TiSnTeS<sub>3</sub>, sheet, on the lattice of ZrSnTeS3
functional: DFT-LDA
remark: doubtful
workfunction: 6.09 eV

Ga<sub>7</sub>P<sub>2</sub>As<sub>3</sub>Sb<sub>2</sub> (No. 8), at 0.5 GPa
functional: HSE
calculated band gap: 0.97 eV

ordered HgSe<sub>0.125</sub>Te<sub>0.875</sub> (No. 25)
functional: PET-OMat-S+D3(BJ) (machine-learned potential)
formation energy from the elements: -0.09 eV/atom

LaAg5 (F-43m)
functional: AM05
remark: doubtful: it includes the strain energy of another functional's geometry
formation energy from the elements: -0.17 eV/atom

CrNb<sub>9</sub> (No. 123)
functional: SevenNet-l3i5 (machine-learned potential)
softest optical mode frequency at q = 0 (negative if unstable): 21.52 1/cm

ordered Mg<sub>0.25</sub>Zn<sub>0.5</sub>Hg<sub>0.25</sub>S<sub>0.25</sub>Te<sub>0.75</sub> (No. 6)
functional: M06-2X
calculated min. direct gap: 3.498 eV

CuC<sub>2</sub>N<sub>3</sub> (No. 62)
functional: SCAN
calculated min. direct gap: 2.991 eV

V<sub>5</sub>W<sub>2</sub> (No. 166)
functional: rev-vdW-DF2
calculated band gap: 0.00 eV

SrPdGa (No. 189)
functional: AM05
calculated band gap: 0.00 eV

CuV<sub>2</sub>Si<sub>2</sub> (No. 127)
functional: SevenNet-0 (machine-learned potential)
compression modulus: 167 GPa

Hf<sub>2</sub>O (No. 164)
functional: HSE
average volume per atom: 15.1 Å3/atom

CaPt<sub>2</sub>Au<sub>4</sub> (No. 139)
functional: GGA-PBEsol
density of states within about 0.2 eV of the Fermi energy: 0.405 states/eV per atom

CaCu<sub>2</sub>O<sub>3</sub> (No. 59), -0.5% biaxial strain in the (001) plane
functional: optB86b-vdW
density of states within about 0.4 eV of the Fermi energy: 0.285 states/eV per atom

Y<sub>2</sub>Ir<sub>4</sub>InGe<sub>3</sub> (No. 115)
functional: PET-OMat-S (machine-learned potential)
softest optical mode frequency at q = 0 (negative if unstable): 39.53 1/cm

Co<sub>2</sub>IrNi<sub>3</sub>Ga<sub>2</sub> (No. 115), +0.75% biaxial strain in the (001) plane
functional: r²SCAN
perpendicular strain ε<sub>⊥</sub> along the (001) normal: -1.038 %

KMnCl3 (Pm-3m), at 4 GPa
functional: GGA-PBEsol
magnetization M: 0.00 μB per atom

PtIn2 (I4/mcm), on the lattice of RhIn2
functional: r2SCAN+rVV10
density of states within about 0.4 eV of the Fermi energy: 0.428 states/eV per atom

C22H18O2 (P-1), at 0.5 GPa
functional: DD-r2SCANH
calculated band gap: 4.44 eV

TiTaSTe<sub>3</sub> (No. 156)
functional: OFR2
remark: doubtful: it includes the strain energy of another functional's geometry
formation energy from the elements: -0.72 eV/atom

WIrNi<sub>2</sub>Ge<sub>2</sub> (No. 99)
functional: HSE
calculated band gap: 0.00 eV

C8H8N18O8 (P-1), +2% biaxial strain in the (001) plane, other dimensions held
functional: HSE06+D3
calculated band gap: 3.02 eV

EuCu<sub>2</sub>Si<sub>2</sub> (No. 139), at 16 GPa
functional: rMS-RPBEl
density of states within about 0.2 eV of the Fermi energy: 1.092 states/eV per atom
DOS spin polarization near E<sub>F</sub>: 75.48 %
maximum spin magnetic moment on a single atom: 6.390 Bohr magnetons

In<sub>2</sub>Ge (No. 225)
functional: GGA-PBEsol
softest optical mode frequency at q = 0 (negative if unstable): 100.2 1/cm

ordered Zn<sub>0.25</sub>Hg<sub>0.75</sub>P<sub>2</sub> (No. 12), -0.75% biaxial strain in the (100) plane
functional: r2SCAN+D3(BJ)
longest Hg bond length in the first coordination shell: 2.486 angstrom
perpendicular strain ε<sub>⊥</sub> along the (100) normal: 0.463 %

UNiP<sub>2</sub> (No. 129), +0.5% biaxial strain in the (001) plane
functional: GGA-PBEsol
magnetization M: 0.27 μB per atom

CO2 (R-3c)
functional: rVV10
formation energy from the elements: -1.44 eV/atom

Al<sub>7</sub>As<sub>3</sub>Sb<sub>4</sub> (No. 160)
functional: GGA-PBEsol
formation energy from the elements: -0.21 eV/atom

YCo<sub>3</sub>Si<sub>2</sub> (No. 74)
functional: GGA-PBE
maximum spin magnetic moment on a single atom: 0.000 Bohr magnetons

YbOCl (No. 166)
functional: HSE06+D3
remark: 4f levels left out
calculated min. direct gap: 6.491 eV
m<sub>h</sub>* (harmonic average over directions): 2.119 mₑ

Ti3SiB (Cmcm)
functional: SevenNet-l3i5 (machine-learned potential)
softest optical mode frequency at q = 0 (negative if unstable): 124.9 1/cm

PdAu<sub>6</sub>Al (No. 123)
functional: EAM (force field)
compression modulus: 151 GPa

Ba<sub>5</sub>Bi<sub>4</sub> (No. 64)
functional: HSE
calculated min. direct gap: 0.864 eV